Relaxed structures from a DFT study of an adlayer of cod on Al/Cu-terminated η2-CuAl(001) (axes b < c < a)

They can include metastable forms and reference structures, such as a clean host or a free molecule. Learned potentials proposed many of the starting structures, and made any amorphous part.

A slab (Al72C32Cu66H48), relaxed in rev-vdW-DF2 with the first 96 atoms held:
218
Lattice="12.7364 0 0 -3.9308 11.6078 0 0 0 32.5" pbc="T T F"
Al 2.988 1.012 6
Al 9.356 1.012 6
Cu 0.957 2.48 6.026
Cu 7.325 2.48 6.026
Al 1.677 4.881 6
Al 8.045 4.881 6
Cu -0.354 6.35 6.026
Cu 6.015 6.35 6.026
Al 0.367 8.75 6
Al 6.735 8.75 6
Cu -1.664 10.219 6.026
Cu 4.704 10.219 6.026
Al 0.236 0.08 6.053
Al 6.604 0.08 6.053
Al -1.074 3.949 6.053
Al 5.294 3.949 6.053
Al -2.385 7.819 6.053
Al 3.984 7.819 6.053
Cu 3.058 3.192 7.314
Cu 9.426 3.192 7.314
Cu 1.748 7.061 7.314
Cu 8.116 7.061 7.314
Cu 0.438 10.931 7.314
Cu 6.806 10.931 7.314
Cu 5.284 1.789 7.399
Cu 11.652 1.789 7.399
Cu 3.973 5.659 7.399
Cu 10.341 5.659 7.399
Cu 2.663 9.528 7.399
Cu 9.031 9.528 7.399
Al 0.909 2.464 8.638
Al 7.277 2.464 8.638
Al -0.401 6.334 8.638
Al 5.967 6.334 8.638
Al -1.711 10.203 8.638
Al 4.657 10.203 8.638
Al 3.487 1.181 8.86
Al 9.855 1.181 8.86
Al 2.177 5.05 8.86
Al 8.545 5.05 8.86
Al 0.866 8.919 8.86
Al 7.235 8.919 8.86
Al 4.754 3.767 9.083
Al 11.123 3.767 9.083
Al 3.444 7.636 9.083
Al 9.812 7.636 9.083
Al 2.134 11.505 9.083
Al 8.502 11.505 9.083
Cu 1.69 0.572 10.321
Cu 8.059 0.572 10.321
Cu 0.38 4.442 10.321
Cu 6.748 4.442 10.321
Cu -0.93 8.311 10.321
Cu 5.438 8.311 10.321
Cu 2.605 3.039 10.406
Cu 8.974 3.039 10.406
Cu 1.295 6.908 10.406
Cu 7.663 6.908 10.406
Cu -0.015 10.777 10.406
Cu 6.353 10.777 10.406
Al 3.986 1.35 11.72
Al 10.354 1.35 11.72
Al 0.37 2.282 11.668
Al 6.738 2.282 11.668
Cu 4.707 3.75 11.694
Cu 11.075 3.75 11.694
Al 2.676 5.219 11.72
Al 9.044 5.219 11.72
Al -0.941 6.151 11.668
Al 5.427 6.151 11.668
Cu 3.397 7.62 11.694
Cu 9.765 7.62 11.694
Al 1.366 9.088 11.72
Al 7.734 9.088 11.72
Al -2.251 10.02 11.668
Al 4.117 10.02 11.668
Cu 2.086 11.489 11.694
Cu 8.455 11.489 11.694
Cu 1.75 0.593 12.982
Cu 8.119 0.593 12.982
Cu 0.44 4.462 12.982
Cu 6.808 4.462 12.982
Cu -0.87 8.331 12.982
Cu 5.498 8.331 12.982
Cu 2.666 3.059 13.067
Cu 9.034 3.059 13.067
Cu 1.355 6.928 13.067
Cu 7.723 6.928 13.067
Cu 0.045 10.798 13.067
Cu 6.413 10.798 13.067
Al 4.659 3.734 14.305
Al 11.028 3.734 14.305
Al 3.349 7.604 14.305
Al 9.717 7.604 14.305
Al 2.039 11.473 14.305
Al 8.407 11.473 14.305
Al -1.789 10.188 14.511
Al 4.591 10.17 14.521
Al 0.866 2.466 14.591
Al 7.268 2.503 14.624
Al 3.442 1.141 14.729
Al 9.84 1.143 14.73
Al 2.148 5.008 14.717
Al 8.51 5.043 14.725
Al -0.365 6.306 14.655
Al 6 6.311 14.653
Al 0.851 8.945 14.724
Al 7.206 8.937 14.737
Cu 7.641 0.434 16.022
Cu 5.427 1.823 15.994
Cu 4.086 5.749 16.005
Cu 10.464 5.745 16.01
Cu -1.312 8.17 16.024
Cu 11.809 1.848 16.102
Cu 5.031 8.148 16.057
Cu 9.235 9.53 16.085
Cu 2.851 9.589 16.098
Cu 1.242 0.413 16.173
Cu -0.149 4.283 16.246
Cu 6.248 4.284 16.203
Al 10.153 3.526 17.067
Al 3.955 3.555 17.124
Al 7.733 11.179 17.108
Cu 9.679 1.107 17.218
Cu 3.375 1.158 17.214
Cu 1.946 5.107 17.186
Cu 8.285 5.148 17.207
Cu 7.157 8.72 17.212
Cu 0.834 8.788 17.201
Al -1.054 10.36 17.164
Al 5.089 10.3 17.271
Al 1.302 2.617 17.451
Al 7.443 2.501 17.607
Al 9.353 7.431 17.618
Al 2.963 7.459 17.6
Al 1.687 11.366 17.573
Al 6.108 6.424 17.691
Al -0.193 6.495 17.658
H -1.938 8.588 19.34
C 6.311 0.349 19.423
C 6.807 1.801 19.435
C -1.215 6.554 19.427
C -2.369 7.563 19.388
H 11.045 2.181 19.46
H -1.637 5.53 19.502
C 5.139 6.502 19.488
C 3.751 7.161 19.457
H 4.582 4.399 19.58
H 3.232 11.272 19.614
H 5.957 2.457 19.699
H -3.172 11.329 19.702
H 3.004 6.397 19.765
H -1.446 11.583 19.761
H 8.918 1.666 19.879
H 5.827 7.179 20.033
H 8.652 5.539 20.088
H 2.668 8.925 20.138
H 0.806 10.634 20.132
H 7.751 11.457 20.102
H 4.349 0.75 20.213
C 1.388 1.741 20.189
H 2.331 2.305 20.186
H 6.19 4.75 20.235
C 5.156 5.139 20.185
H 8.428 8.078 20.233
H 4.429 9.068 20.237
C 1.542 0.247 20.262
C 8.014 2.113 20.336
C 0.251 2.47 20.27
H 8.191 3.207 20.322
H 0.366 3.562 20.266
C 5.16 0.019 20.393
C 11.573 2.007 20.424
H 0.352 7.707 20.399
C 3.587 8.364 20.396
H 0.584 5.956 20.481
C -0.188 6.75 20.55
C 9.342 7.535 20.551
H 10.235 0.401 20.899
C 11.325 0.554 20.867
C 8.911 6.136 20.994
H 11.082 2.697 21.134
H 9.701 8.096 21.431
H 3.452 5.303 21.528
H 7.954 6.217 21.543
C 4.539 5.135 21.612
H -2.04 10.258 21.675
C -2.315 11.332 21.707
H 8.035 0.532 21.814
C 7.966 1.633 21.807
C 9.846 5.317 21.842
C 3.487 8.004 21.902
C 1.535 11.598 21.912
H 4.68 4.132 22.046
C -0.763 6.747 21.991
H 2.659 7.28 22.007
H 2.451 11.003 22.066
H 2.463 0.218 22.218
C 11.884 0.234 22.23
H 9.401 4.367 22.166
H -1.3 7.691 22.159
H 8.865 2.012 22.324
C -1.645 5.562 22.282
H 0.723 11.046 22.414
C 5.603 1.348 22.537
C 6.727 2.076 22.514
C 5.161 6.189 22.474
C 4.733 7.458 22.549
H 3.173 8.908 22.452
C -3.533 11.502 22.568
H 0.082 6.751 22.7
H -1.191 4.782 22.905
H 4.711 1.764 23.018
H 6.736 3.072 22.971
H 6.08 5.916 23.005
H 11.161 0.315 23.05
H 5.321 8.167 23.142
H -3.347 11.313 23.632

A slab (Al72C32Cu66H48), relaxed in rev-vdW-DF2 with the first 96 atoms held:
218
Lattice="12.7364 0 0 -3.9308 11.6078 0 0 0 32.5" pbc="T T F"
Al 2.988 1.012 6
Al 9.356 1.012 6
Cu 0.957 2.48 6.026
Cu 7.325 2.48 6.026
Al 1.677 4.881 6
Al 8.045 4.881 6
Cu -0.354 6.35 6.026
Cu 6.015 6.35 6.026
Al 0.367 8.75 6
Al 6.735 8.75 6
Cu -1.664 10.219 6.026
Cu 4.704 10.219 6.026
Al 0.236 0.08 6.053
Al 6.604 0.08 6.053
Al -1.074 3.949 6.053
Al 5.294 3.949 6.053
Al -2.385 7.819 6.053
Al 3.984 7.819 6.053
Cu 3.058 3.192 7.314
Cu 9.426 3.192 7.314
Cu 1.748 7.061 7.314
Cu 8.116 7.061 7.314
Cu 0.438 10.931 7.314
Cu 6.806 10.931 7.314
Cu 5.284 1.789 7.399
Cu 11.652 1.789 7.399
Cu 3.973 5.659 7.399
Cu 10.341 5.659 7.399
Cu 2.663 9.528 7.399
Cu 9.031 9.528 7.399
Al 0.909 2.464 8.638
Al 7.277 2.464 8.638
Al -0.401 6.334 8.638
Al 5.967 6.334 8.638
Al -1.711 10.203 8.638
Al 4.657 10.203 8.638
Al 3.487 1.181 8.86
Al 9.855 1.181 8.86
Al 2.177 5.05 8.86
Al 8.545 5.05 8.86
Al 0.866 8.919 8.86
Al 7.235 8.919 8.86
Al 4.754 3.767 9.083
Al 11.123 3.767 9.083
Al 3.444 7.636 9.083
Al 9.812 7.636 9.083
Al 2.134 11.505 9.083
Al 8.502 11.505 9.083
Cu 1.69 0.572 10.321
Cu 8.059 0.572 10.321
Cu 0.38 4.442 10.321
Cu 6.748 4.442 10.321
Cu -0.93 8.311 10.321
Cu 5.438 8.311 10.321
Cu 2.605 3.039 10.406
Cu 8.974 3.039 10.406
Cu 1.295 6.908 10.406
Cu 7.663 6.908 10.406
Cu -0.015 10.777 10.406
Cu 6.353 10.777 10.406
Al 3.986 1.35 11.72
Al 10.354 1.35 11.72
Al 0.37 2.282 11.668
Al 6.738 2.282 11.668
Cu 4.707 3.75 11.694
Cu 11.075 3.75 11.694
Al 2.676 5.219 11.72
Al 9.044 5.219 11.72
Al -0.941 6.151 11.668
Al 5.427 6.151 11.668
Cu 3.397 7.62 11.694
Cu 9.765 7.62 11.694
Al 1.366 9.088 11.72
Al 7.734 9.088 11.72
Al -2.251 10.02 11.668
Al 4.117 10.02 11.668
Cu 2.086 11.489 11.694
Cu 8.455 11.489 11.694
Cu 1.75 0.593 12.982
Cu 8.119 0.593 12.982
Cu 0.44 4.462 12.982
Cu 6.808 4.462 12.982
Cu -0.87 8.331 12.982
Cu 5.498 8.331 12.982
Cu 2.666 3.059 13.067
Cu 9.034 3.059 13.067
Cu 1.355 6.928 13.067
Cu 7.723 6.928 13.067
Cu 0.045 10.798 13.067
Cu 6.413 10.798 13.067
Al 4.659 3.734 14.305
Al 11.028 3.734 14.305
Al 3.349 7.604 14.305
Al 9.717 7.604 14.305
Al 2.039 11.473 14.305
Al 8.407 11.473 14.305
Al 0.813 2.475 14.521
Al 5.877 6.312 14.508
Al 7.315 2.442 14.631
Al -1.7 10.203 14.611
Al 4.672 10.246 14.641
Al 3.452 1.202 14.688
Al 9.847 1.174 14.747
Al 8.486 5.084 14.709
Al -0.358 6.338 14.667
Al 0.843 8.906 14.72
Al 7.235 8.89 14.705
Al 2.164 4.993 14.767
Cu 1.288 0.456 16.015
Cu 5.442 1.849 15.972
Cu 6.32 4.304 16.026
Cu 10.472 5.698 15.967
Cu 5.044 8.186 16.018
Cu 2.828 9.543 16.015
Cu 9.222 9.563 16.039
Cu 11.854 1.788 16.121
Cu 4.137 5.735 16.123
Cu -1.358 8.185 16.094
Cu 7.594 0.407 16.206
Cu -0.107 4.314 16.191
Cu 3.374 1.18 17.133
Al 10.27 3.403 17.106
Al 1.333 11.194 17.111
Cu 9.778 0.924 17.221
Al 1.486 2.745 17.194
Cu 8.393 4.96 17.178
Cu 1.976 5.227 17.242
Al 6.478 6.525 17.204
Cu 0.742 8.776 17.209
Cu 7.129 8.927 17.163
Al 4.278 3.604 17.534
Al 9.271 7.399 17.499
Al 7.456 2.562 17.606
Al 3.013 7.54 17.636
Al 4.892 10.212 17.627
Al -1.452 10.349 17.616
Al 8.116 11.242 17.622
Al -0.266 6.458 17.694
H 2.184 0.543 19.305
H 10.919 5.247 19.261
C 10.119 7.257 19.342
C 6.478 2.636 19.409
C 5.046 3.197 19.383
C -1.435 6.285 19.367
H -2.223 8.284 19.437
C -2.159 11.123 19.423
H 6.122 0.485 19.485
C 3.803 8.085 19.46
C 4.367 9.504 19.479
C -3.687 11.274 19.465
H 0.151 1.832 19.621
H 4.346 2.368 19.631
H 8.349 5.183 19.642
H 4.622 7.352 19.613
H 11.332 1.035 19.831
H 6.505 9.238 19.8
H 3.575 10.192 19.824
H 7.115 3.361 19.947
H 8.602 10.386 19.957
H 7.685 0.987 20.147
C 12.407 0.954 20.1
C 6.616 1.274 20.098
H 3.8 4.832 20.102
H 8.119 7.646 20.1
H 5.535 5.137 20.224
H 2.223 6.808 20.2
H 1.849 8.53 20.272
C 5.646 9.724 20.309
H 5.88 10.807 20.318
C 4.766 4.353 20.358
C 9.017 7.077 20.414
C 2.659 7.794 20.446
H 0.271 5.593 20.498
H -1.446 9.368 20.543
H -0.332 10.725 20.495
C 8.573 5.633 20.641
C -0.538 6.343 20.61
C -1.405 10.467 20.602
H -0.041 7.327 20.666
H 7.592 5.635 21.154
H 4.904 1.279 21.42
C 9.457 4.671 21.385
H 9.309 7.534 21.376
C 5.998 1.202 21.518
H 9.012 3.672 21.476
C -0.241 1.129 21.634
H 5.614 8.101 21.744
C 5.629 9.204 21.767
H 6.22 0.21 21.943
H 11.76 1.897 21.924
H 3.921 3.147 21.925
C 4.677 3.948 21.853
C 10.648 4.853 21.976
C -1.237 6.091 21.972
C 2.989 7.763 21.959
C -1.869 10.831 22.033
H 12.168 0.188 22.111
C 1.117 1.536 22.125
H 3.845 7.082 22.107
H -1.822 6.979 22.247
H -2.899 10.46 22.164
C 2.133 0.687 22.324
H 1.274 2.606 22.308
H 6.576 9.501 22.25
C 6.519 2.295 22.398
H 4.27 4.806 22.415
C 5.964 3.512 22.503
H 11.08 3.982 22.481
H 2.132 7.299 22.477
C 4.454 9.729 22.527
C 3.27 9.102 22.578
H 3.092 1.077 22.68
H -0.454 5.996 22.743
H -1.235 10.269 22.741
H 7.462 2.103 22.922
H 4.558 10.715 22.993
H 6.476 4.26 23.118
H 2.436 9.588 23.095

A slab (Al72C32Cu66H48), relaxed in rev-vdW-DF2 with the first 96 atoms held:
218
Lattice="12.7364 0 0 -3.9308 11.6078 0 0 0 32.5" pbc="T T F"
Al 2.988 1.012 6
Al 9.356 1.012 6
Cu 0.957 2.48 6.026
Cu 7.325 2.48 6.026
Al 1.677 4.881 6
Al 8.045 4.881 6
Cu -0.354 6.35 6.026
Cu 6.015 6.35 6.026
Al 0.367 8.75 6
Al 6.735 8.75 6
Cu -1.664 10.219 6.026
Cu 4.704 10.219 6.026
Al 0.236 0.08 6.053
Al 6.604 0.08 6.053
Al -1.074 3.949 6.053
Al 5.294 3.949 6.053
Al -2.385 7.819 6.053
Al 3.984 7.819 6.053
Cu 3.058 3.192 7.314
Cu 9.426 3.192 7.314
Cu 1.748 7.061 7.314
Cu 8.116 7.061 7.314
Cu 0.438 10.931 7.314
Cu 6.806 10.931 7.314
Cu 5.284 1.789 7.399
Cu 11.652 1.789 7.399
Cu 3.973 5.659 7.399
Cu 10.341 5.659 7.399
Cu 2.663 9.528 7.399
Cu 9.031 9.528 7.399
Al 0.909 2.464 8.638
Al 7.277 2.464 8.638
Al -0.401 6.334 8.638
Al 5.967 6.334 8.638
Al -1.711 10.203 8.638
Al 4.657 10.203 8.638
Al 3.487 1.181 8.86
Al 9.855 1.181 8.86
Al 2.177 5.05 8.86
Al 8.545 5.05 8.86
Al 0.866 8.919 8.86
Al 7.235 8.919 8.86
Al 4.754 3.767 9.083
Al 11.123 3.767 9.083
Al 3.444 7.636 9.083
Al 9.812 7.636 9.083
Al 2.134 11.505 9.083
Al 8.502 11.505 9.083
Cu 1.69 0.572 10.321
Cu 8.059 0.572 10.321
Cu 0.38 4.442 10.321
Cu 6.748 4.442 10.321
Cu -0.93 8.311 10.321
Cu 5.438 8.311 10.321
Cu 2.605 3.039 10.406
Cu 8.974 3.039 10.406
Cu 1.295 6.908 10.406
Cu 7.663 6.908 10.406
Cu -0.015 10.777 10.406
Cu 6.353 10.777 10.406
Al 3.986 1.35 11.72
Al 10.354 1.35 11.72
Al 0.37 2.282 11.668
Al 6.738 2.282 11.668
Cu 4.707 3.75 11.694
Cu 11.075 3.75 11.694
Al 2.676 5.219 11.72
Al 9.044 5.219 11.72
Al -0.941 6.151 11.668
Al 5.427 6.151 11.668
Cu 3.397 7.62 11.694
Cu 9.765 7.62 11.694
Al 1.366 9.088 11.72
Al 7.734 9.088 11.72
Al -2.251 10.02 11.668
Al 4.117 10.02 11.668
Cu 2.086 11.489 11.694
Cu 8.455 11.489 11.694
Cu 1.75 0.593 12.982
Cu 8.119 0.593 12.982
Cu 0.44 4.462 12.982
Cu 6.808 4.462 12.982
Cu -0.87 8.331 12.982
Cu 5.498 8.331 12.982
Cu 2.666 3.059 13.067
Cu 9.034 3.059 13.067
Cu 1.355 6.928 13.067
Cu 7.723 6.928 13.067
Cu 0.045 10.798 13.067
Cu 6.413 10.798 13.067
Al 4.659 3.734 14.305
Al 11.028 3.734 14.305
Al 3.349 7.604 14.305
Al 9.717 7.604 14.305
Al 2.039 11.473 14.305
Al 8.407 11.473 14.305
Al -1.79 10.188 14.511
Al 4.59 10.171 14.521
Al 0.866 2.465 14.591
Al 7.269 2.503 14.625
Al 3.441 1.14 14.73
Al 9.839 1.143 14.731
Al 2.148 5.009 14.717
Al 8.509 5.043 14.725
Al -0.365 6.307 14.655
Al 6 6.311 14.654
Al 0.85 8.945 14.725
Al 7.206 8.937 14.737
Cu 7.64 0.434 16.023
Cu 5.426 1.823 15.995
Cu 4.086 5.75 16.006
Cu 10.463 5.746 16.009
Cu -1.313 8.171 16.026
Cu 11.808 1.848 16.102
Cu 5.031 8.149 16.057
Cu 9.234 9.53 16.086
Cu 2.85 9.59 16.098
Cu 1.241 0.414 16.173
Cu -0.149 4.284 16.245
Cu 6.247 4.284 16.203
Al 10.151 3.526 17.066
Al 3.954 3.557 17.125
Al 7.733 11.179 17.108
Cu 9.678 1.108 17.219
Cu 3.373 1.161 17.215
Cu 1.945 5.108 17.185
Cu 8.284 5.147 17.207
Cu 7.157 8.719 17.212
Cu 0.833 8.785 17.202
Al -1.052 10.361 17.163
Al 5.089 10.3 17.27
Al 1.3 2.618 17.452
Al 7.441 2.501 17.609
Al 9.353 7.431 17.62
Al 2.965 7.46 17.601
Al 1.686 11.367 17.575
Al 6.108 6.424 17.691
Al -0.195 6.493 17.659
H -1.935 8.585 19.341
C 6.309 0.35 19.425
C 6.805 1.801 19.437
H 11.035 2.164 19.443
C -1.215 6.549 19.429
C -2.368 7.56 19.39
H -1.638 5.526 19.503
C 5.138 6.499 19.488
C 3.749 7.159 19.459
H 4.581 4.397 19.576
H 3.23 11.273 19.617
H 5.954 2.457 19.699
H -3.179 11.33 19.702
H 3.002 6.395 19.764
H -1.453 11.588 19.752
H 8.914 1.666 19.882
H 5.826 7.175 20.035
H 8.649 5.539 20.092
H 2.667 8.922 20.142
H 0.805 10.634 20.135
H 7.748 11.452 20.117
H 4.346 0.748 20.217
C 1.379 1.747 20.168
H 2.32 2.314 20.162
C 0.239 2.473 20.246
H 0.351 3.566 20.233
H 6.186 4.746 20.235
C 5.153 5.136 20.184
H 8.43 8.077 20.236
H 4.428 9.064 20.245
C 1.537 0.254 20.255
C 8.011 2.115 20.338
H 8.189 3.209 20.322
C 5.158 0.019 20.396
C 11.564 2.007 20.408
H 0.352 7.702 20.402
C 3.585 8.361 20.401
H 0.585 5.952 20.482
C -0.188 6.745 20.552
C 9.343 7.533 20.554
H 10.234 0.404 20.912
C 11.322 0.56 20.873
C 8.911 6.134 20.997
H 11.071 2.706 21.108
H 9.703 8.094 21.433
H 3.447 5.298 21.524
H 7.956 6.218 21.549
C 4.534 5.129 21.61
H -2.037 10.283 21.685
C -2.312 11.356 21.705
H 8.034 0.537 21.82
C 7.963 1.638 21.81
C 9.845 5.312 21.843
C 3.482 7.997 21.906
C 1.535 11.599 21.915
H 4.673 4.125 22.041
C -0.762 6.74 21.993
H 2.654 7.271 22.007
H 2.452 11.006 22.069
H 2.469 0.249 22.203
C 11.89 0.263 22.238
H 9.4 4.362 22.165
H -1.299 7.684 22.162
H 8.86 2.02 22.327
C -1.644 5.554 22.282
H 0.724 11.045 22.418
C 5.6 1.349 22.539
C 6.723 2.079 22.516
C 5.155 6.18 22.475
H 3.167 8.899 22.458
C 4.726 7.45 22.553
C -3.524 11.538 22.572
H 0.083 6.742 22.701
H -1.19 4.772 22.901
H 4.707 1.763 23.021
H 6.729 3.076 22.973
H 6.075 5.907 23.005
H 11.173 0.357 23.061
H 5.314 8.157 23.148
H -3.33 11.367 23.637

A slab (Al72C40Cu66H60), relaxed in rev-vdW-DF2 with the first 96 atoms held:
238
Lattice="12.7364 0 0 -3.9308 11.6078 0 0 0 32.5" pbc="T T F"
Al 2.988 1.012 6
Al 9.356 1.012 6
Cu 0.957 2.48 6.026
Cu 7.325 2.48 6.026
Al 1.677 4.881 6
Al 8.045 4.881 6
Cu -0.354 6.35 6.026
Cu 6.015 6.35 6.026
Al 0.367 8.75 6
Al 6.735 8.75 6
Cu -1.664 10.219 6.026
Cu 4.704 10.219 6.026
Al 0.236 0.08 6.053
Al 6.604 0.08 6.053
Al -1.074 3.949 6.053
Al 5.294 3.949 6.053
Al -2.385 7.819 6.053
Al 3.984 7.819 6.053
Cu 3.058 3.192 7.314
Cu 9.426 3.192 7.314
Cu 1.748 7.061 7.314
Cu 8.116 7.061 7.314
Cu 0.438 10.931 7.314
Cu 6.806 10.931 7.314
Cu 5.284 1.789 7.399
Cu 11.652 1.789 7.399
Cu 3.973 5.659 7.399
Cu 10.341 5.659 7.399
Cu 2.663 9.528 7.399
Cu 9.031 9.528 7.399
Al 0.909 2.464 8.638
Al 7.277 2.464 8.638
Al -0.401 6.334 8.638
Al 5.967 6.334 8.638
Al -1.711 10.203 8.638
Al 4.657 10.203 8.638
Al 3.487 1.181 8.86
Al 9.855 1.181 8.86
Al 2.177 5.05 8.86
Al 8.545 5.05 8.86
Al 0.866 8.919 8.86
Al 7.235 8.919 8.86
Al 4.754 3.767 9.083
Al 11.123 3.767 9.083
Al 3.444 7.636 9.083
Al 9.812 7.636 9.083
Al 2.134 11.505 9.083
Al 8.502 11.505 9.083
Cu 1.69 0.572 10.321
Cu 8.059 0.572 10.321
Cu 0.38 4.442 10.321
Cu 6.748 4.442 10.321
Cu -0.93 8.311 10.321
Cu 5.438 8.311 10.321
Cu 2.605 3.039 10.406
Cu 8.974 3.039 10.406
Cu 1.295 6.908 10.406
Cu 7.663 6.908 10.406
Cu -0.015 10.777 10.406
Cu 6.353 10.777 10.406
Al 3.986 1.35 11.72
Al 10.354 1.35 11.72
Al 0.37 2.282 11.668
Al 6.738 2.282 11.668
Cu 4.707 3.75 11.694
Cu 11.075 3.75 11.694
Al 2.676 5.219 11.72
Al 9.044 5.219 11.72
Al -0.941 6.151 11.668
Al 5.427 6.151 11.668
Cu 3.397 7.62 11.694
Cu 9.765 7.62 11.694
Al 1.366 9.088 11.72
Al 7.734 9.088 11.72
Al -2.251 10.02 11.668
Al 4.117 10.02 11.668
Cu 2.086 11.489 11.694
Cu 8.455 11.489 11.694
Cu 1.75 0.593 12.982
Cu 8.119 0.593 12.982
Cu 0.44 4.462 12.982
Cu 6.808 4.462 12.982
Cu -0.87 8.331 12.982
Cu 5.498 8.331 12.982
Cu 2.666 3.059 13.067
Cu 9.034 3.059 13.067
Cu 1.355 6.928 13.067
Cu 7.723 6.928 13.067
Cu 0.045 10.798 13.067
Cu 6.413 10.798 13.067
Al 4.659 3.734 14.305
Al 11.028 3.734 14.305
Al 3.349 7.604 14.305
Al 9.717 7.604 14.305
Al 2.039 11.473 14.305
Al 8.407 11.473 14.305
Al -0.51 6.33 14.488
Al 0.88 2.458 14.58
Al 7.273 2.451 14.602
Al 5.954 6.314 14.613
Al -1.694 10.191 14.622
Al 4.652 10.193 14.611
Al 3.474 1.16 14.676
Al 9.833 1.168 14.726
Al 0.841 8.856 14.732
Al 7.202 8.915 14.689
Al 8.489 5.018 14.821
Al 2.109 5.083 14.847
Cu 5.445 1.82 15.99
Cu -0.049 4.316 16.047
Cu 2.785 9.641 16.02
Cu 9.17 9.6 15.996
Cu 1.242 0.422 16.066
Cu 7.649 0.4 16.083
Cu 11.843 1.78 16.079
Cu 6.289 4.276 16.147
Cu 10.522 5.68 16.07
Cu 4.126 5.776 16.122
Cu 5.005 8.146 16.064
Cu -1.424 8.187 16.193
Al 10.235 3.359 17.043
Al 8.954 7.337 17.034
Cu 3.319 1.161 17.11
Al 3.971 3.515 17.096
Al 0.246 6.639 17.085
Cu 7.056 8.884 17.13
Cu 9.826 0.853 17.195
Cu 0.668 9.126 17.18
Cu 8.375 4.935 17.377
Cu 2.07 5.059 17.439
Al 1.203 2.57 17.491
Al 2.895 7.611 17.542
Al 7.561 2.432 17.559
Al 4.87 10.189 17.601
Al -1.489 10.392 17.589
Al 1.588 11.463 17.642
Al 6.249 6.403 17.67
Al 8.078 11.186 17.707
H -1.276 3.927 19.065
C 0.722 3.19 19.345
H 9.613 6.963 19.345
H 3.863 1.605 19.446
C 6.857 1.922 19.407
C 1.377 4.557 19.352
C 8.071 5.431 19.392
C 3.416 8.23 19.422
C 4.212 9.532 19.424
C 5.88 0.742 19.487
H 0.608 5.336 19.496
C -2.28 10.564 19.468
H 6.31 2.86 19.63
C 6.804 6.231 19.634
C 8.938 10.688 19.554
H 11.512 2.273 19.691
H 8.486 9.679 19.676
H 3.523 10.339 19.708
C -0.732 3.253 19.769
H 7.943 4.41 19.782
H 10.198 5.36 19.758
H 7.084 7.287 19.821
H 4.055 7.411 19.791
H -1.768 8.474 19.839
H -1.865 11.55 19.754
C 9.354 6.046 19.925
H 1.528 9.161 19.897
H 1.29 2.515 20.012
H 1.47 7.406 19.987
H 6.247 8.968 19.989
H 8.89 2.415 20.071
H -0.464 9.612 20.107
H 2.421 11.571 20.108
C 4.535 1.068 20.154
H 3.042 5.653 20.191
C 2.106 8.279 20.233
H 3.184 3.902 20.325
C -1.55 9.47 20.267
H 4.022 0.123 20.398
H 8.402 0.753 20.38
C 8.03 1.791 20.393
C 2.468 4.737 20.388
C 5.421 9.599 20.364
H 5.813 10.631 20.352
H 11.276 0.231 20.486
H 0.131 0.983 20.545
C 12.349 0.022 20.652
H 5.796 4.644 20.695
H 4.917 6.158 20.693
C 5.928 5.735 20.78
H 4.997 2.927 21.176
C -0.936 3.839 21.197
H -0.773 4.931 21.154
C 4.599 1.932 21.438
C 9.319 6.507 21.405
H 10.75 3.684 21.486
H 8.66 7.392 21.454
H 7.333 3.272 21.747
H 10.333 6.846 21.66
H 3.563 2.085 21.782
C 7.703 2.241 21.838
C 1.908 4.856 21.837
H 1.198 5.702 21.838
H 4.862 8.133 21.85
C 2.24 8.326 21.776
C 5.126 9.198 21.827
C -1.803 9.387 21.793
H -2.804 8.969 21.951
H 2.908 7.505 22.088
C 8.585 11.187 22.132
C -0.014 3.235 22.21
C 6.422 6.094 22.212
H 6.678 7.165 22.209
H 1.25 8.101 22.209
H -1.085 8.662 22.216
H 8.342 10.114 22.218
C 2.725 9.634 22.329
H 8.658 2.328 22.387
C 1.243 3.649 22.441
C 8.863 5.505 22.417
H 6.045 9.325 22.424
C 4.01 10.003 22.394
C 5.415 1.349 22.546
H 2.745 5.156 22.49
C -1.717 10.687 22.517
H 11.761 0.113 22.735
C 6.744 1.456 22.691
H -0.381 2.357 22.748
H 1.96 10.335 22.675
C -2.782 11.482 22.679
C 7.583 5.323 22.767
H 4.264 10.989 22.789
H 9.63 4.896 22.903
H 5.565 5.986 22.899
H -0.745 10.999 22.912
H 1.275 0.825 23.202
H 1.84 3.087 23.168
H 4.871 0.77 23.3
H 7.353 4.573 23.529
H 7.179 0.969 23.568
